- Cu₂WS₂Se₂ (No. 35), free-standing 2D crystal, 2L: PBE+D3(BJ) reciprocal of the direction-averaged inverse hole effective mass 0.545 mₑ
- K₂Na₃CuSb₂ (No. 160): SevenNet-0 (machine-learned potential) shear modulus (VRH average) 6.37 GPa, polycrystalline Young's modulus (Hill) 16.88 GPa, ω_max(Γ) of the simulation cell 237.6 cm⁻¹, K₅CuSb₂–Na₅CuSb₂ mixing energy (R-3m endmembers as reference) -21.02 meV/atom, Hill-averaged Poisson ratio 0.326, longitudinal acoustic velocity (polycrystalline average) 2.815 km/s
- GaAs, (110)-oriented surface, 16.1 Å thick: HSEsol E_vac − E_CBM 3.9 eV [experiment: electron affinity = 4.07 eV (single crystal, (110) face, photoelectric threshold minus gap)]
- ZrTiVN₃ (No. 156), Vac_N⁰ defect (next to 3 Ti and 3 V), 24-atom supercell: TPSS mean density of states in a window of roughly ±0.4 eV centred on E_F 0.465 states/eV per atom, spin polarisation in the vicinity of the Fermi level 1.47 %, net magnetic moment of the simulation cell (spin only) 0.294 μ_B, largest local spin magnetic moment μ_spin 1.231 μ_B
- Zr4Co7Si6 (Im-3m), neutral Zr vacancy, 34-atom cell, from the pure elements: DFT-PBEsol defect formation enthalpy ΔH_f 4.1 eV
- HfNb3Al2C2 (P3m1), Ta substituting for Nb (site 2 of 3), 1 in 12: DFT-PBE lattice constant a 3.148 Å, unit cell dimension c 14.08 Å, doped-site bond distance d_avg, averaged over the 3 nearest neighbours 2.179 Å, per-atom volume change ΔV/V_0 -0.072 %
- TaV₄WC₆ (No. 174): DFT-PBEsol volumetric mass density 9.136 g/cc, average nearest-neighbor distance 2.127 Å, lattice constant a 4.967 Å, unit cell dimension c 5.450 Å, W–neighbour distance averaged over the 6 closest atoms 2.127 Å, Ta–neighbour distance averaged over the 6 closest atoms 2.184 Å
- PdAl₂ (No. 225): DFT (r2SCAN) mean atomic volume 17 Å3/atom
- Nb₂WVO₈ (No. 35), (010)-oriented surface, 3.4 Å thick: DFT (r2SCAN) (remark: not the ground state) γ_surf 1.1 J/m^2
- NiZnGaBi (P3m1), (11-20) surface, 4.1 Å film: DFT (LDA) mean density of states in a window of roughly ±0.2 eV centred on E_F 0.662 states/eV per atom
- BaNi₂As₂ (No. 12), (001)-oriented surface, 11.9 Å thick: DFT-PBE average nearest-neighbor distance 2.516 Å, z_max − z_min of the slab's atomic positions 10.81 Å, shortest interatomic distance d_min 2.282 Å
- ScAlN2 (P3m1), (11-20) surface, 5.0 Å film: DFT-PBE E_vac − E_CBM 2.2 eV